With DD-PBE0 on HSE06 geometries, we obtain for copper on the boron site in c-BN (charge -1, spin 1/2, about Cs symmetry, nucleus: B with 4 N at 1.49 to 1.58 Å, 2.6 Å from the atom with the most spin) a ¹¹B isotropic HFCC of 1.47 MHz, a b(¹¹B) (A∥ = a + 2b) of 1.33 MHz, a ¹¹B quadrupolar coupling constant CQ of -0.68 MHz and a N↑ − N↓ in the atom's Voronoi cell of 0.000 electrons.
With HSE06 hybrid DFT, we obtain for a defect pair of arsenic on the silicon site and gallium on the silicon site in low quartz (SiO2) (energetically preferred configuration in each charge state) (remark: the supercell may bias an open shell's anisotropy; not checked against measurements) a CTL (+1/0) referenced to the valence band edge, cell volume changed hydrostatically by -1.5% of 0.498 eV, a CTL (+1/0) referenced to the valence band edge, cell volume changed hydrostatically by +1.5% of 0.478 eV, a defect level E(+1/0) − Ev, (001) biaxial strain of -2% of 0.546 eV, a defect level E(+1/0) − Ev, (001) biaxial strain of +2% of 0.434 eV, a thermodynamic transition level (+1/0) relative to the valence band maximum, uniaxial stress along [100] giving -1% strain, energetically preferred orientation of 0.498 eV and a thermodynamic transition level (+1/0) relative to the valence band maximum, uniaxial stress along [100] giving +1% strain, energetically preferred orientation of 0.464 eV.
With r2SCAN meta-GGA, we obtain for As-doped Σ7 (21-30)[0001] symmetric tilt grain boundary of hcp Ru (Γ = 1/0.61 atoms/nm²) (remark: this method missed its lab check) a min E_seg vs. substitutional solute in bulk Ru (E_seg < 0: segregation favored) of -1.64 eV.
Calculations on ligand release Al(CH3CH(CH2)CH3)F* → AlF* + CH3CH(CH2)CH3* on the Al-terminated D023 ZrAl3(110) slab with RPBE//rev-vdW-DF2 yield an activation barrier relative to the adsorbed reactant of 0.59 eV.
Calculations on the band of the antisymmetric Mo-O stretch of O bonded to three Mo (the higher in wavenumber of 2 such; one mode per cell) at the reacting site after the step OMe* → O* + CH3* (earlier: OMe is adsorbed alone) on pristine Mo(110) (slab model with a cell area of 1.1 nm²) with DFT (PBEsol) (remark: the product may have lower forms) yield a bond length averaged over the stretching bonds of 2.038 Å.
With r²SCAN ΔSCF, we obtain for Cl on O's site next to Ga on Al's site in alpha-Al2O3 (R-3c) (charge +1, atom: Cl with 3 Al at 2.13 to 2.25 Å, 1 Ga at 2.30 Å and 7 O at 2.68 to 2.75 Å, part of the defect) (remark: such values missed their lab check, which had only other elements) a Cl 2p core-level shift with respect to Cl_O in the +1 charge state of -0.10 eV, a Cl 2p BE shift due to initial-state effects, relative to the Cl-on-O defect at q = +1 of -0.02 eV and a final-state relaxation contribution to the Cl 2p BE shift (reference: Cl on the O sublattice at charge +1) of -0.08 eV.
With RPBE//rev-vdW-DF2, we obtain for cyclo[C(O)CCH2CHCHCHCHCH]_ads → cyclo[C(O)CCH2CHCHCCHCH]_ads + H_ads at the rhodium (100) surface an activation barrier relative to the adsorbed reactant of 0.55 eV.
Calculations on tungsten on the hafnium site in HfO2 (Pca2_1) (charge -1, spin 3/2, about C1 symmetry, nucleus: W with 6 O at 2.07 to 2.23 Å, part of the defect and with the most spin) with HSE06 hybrid DFT (remark: transition-metal guests' couplings missed their lab check; much of the isotropic part may be the PAW potential's error; the PAW potential made test molecules' isotropic parts too large; the electron may be partly the host's own; the orbital term is left out, and may be large; the isotropic part lacks core polarization; in a test radical the isotropic part was over 25% off the all-electron value) yield an A_iso(¹⁸³W) of -154 MHz.